Computed values

Q: What does DFT-r2SCAN give for Mg3Ag2Ga4 (space group C2/m, no. 12)?
A: The stiffness matrix element C46 is -13.2 GPa.

Task: estimate the DFT-r2SCAN result for scheelite-type NaIO4 (space group I41/a).
Answer: stiffness matrix element C16 -4.0 GPa

Task: estimate the DFT-r2SCAN result for Zr2PtAuAl2 (space group P-6m2, no. 187).
Answer: stiffness matrix element C11 271 GPa, stiffness matrix element C12 108 GPa, stiffness matrix element C13 108 GPa, stiffness matrix element C33 161 GPa and stiffness matrix element C44 65.4 GPa

Task: estimate the DFT-r2SCAN result for La2AuZn2 (space group C2/m, no. 12).
Answer: stiffness matrix element C11 70.1 GPa, stiffness matrix element C12 44.4 GPa, stiffness matrix element C13 34.6 GPa, stiffness matrix element C22 99.8 GPa, stiffness matrix element C23 44.2 GPa and stiffness matrix element C33 79.3 GPa

Q: What does r2SCAN+rVV10 give for Cu2MoSe4 (space group P-42m, no. 111)?
A: The stiffness matrix element C11 is 98.3 GPa, the stiffness matrix element C12 is 14.8 GPa, the stiffness matrix element C13 is 9.5 GPa, the stiffness matrix element C33 is 29.7 GPa, the stiffness matrix element C44 is 9.1 GPa and the stiffness matrix element C66 is 20.0 GPa.

Task: estimate the DFT-r2SCAN result for ordered NbVGe0.5Si0.5 (space group P4mm, no. 99).
Answer: stiffness matrix element C11 239 GPa, stiffness matrix element C12 224 GPa, stiffness matrix element C13 102 GPa, stiffness matrix element C33 380 GPa, stiffness matrix element C44 111 GPa and stiffness matrix element C66 192 GPa

Task: estimate the DFT-r2SCAN result for PtAu3 (space group P-6m2, no. 187).
Answer: stiffness matrix element C11 262 GPa, stiffness matrix element C12 160 GPa, stiffness matrix element C13 134 GPa, stiffness matrix element C33 231 GPa and stiffness matrix element C44 19.1 GPa

Task: estimate the r2SCAN+rVV10 result for Ta3SBr7 (space group Cm, no. 8).
Answer: stiffness matrix element C46 2.3 GPa